DFT (r2SCAN) gives a (112)-oriented tetragonal Zn4PSe2I surface (I-42m) a surface energy of 0.44 J m⁻².

r²SCAN+rVV10 gives a (100)-oriented monoclinic AlMn2BiPbO8 surface (Cm) a surface energy of 0.35 J m⁻².

DFT (PBEsol) predicts that a (40-1)-oriented monoclinic Mo4W5Ta3 surface (C2/m) has a surface energy of 3.32 J m⁻².

DFT (r2SCAN) gives a (011)-oriented monoclinic Sb2SiO5 surface (P21) (remark: perhaps lowered by a distortion) a surface energy of 0.13 J m⁻².

DFT (r2SCAN) gives the (100) surface of (NH4)3NaSn4F12 (P1) a surface energy of 0.19 J m⁻².

DFT (r2SCAN) gives a (001)-oriented orthorhombic ordered Ba0.5Ca0.5Pd2Si2 surface (Pmma) (another cut) a surface energy of 0.89 J m⁻².

DFT (PBEsol) gives a (0001)-oriented trigonal Hf8AuC4SeBr7 surface (P3m1) a surface energy of 0.10 J m⁻².

r²SCAN+rVV10 gives a (101)-oriented tetragonal scheelite bismuth vanadate surface (I41/a) a surface energy of 0.64 J m⁻².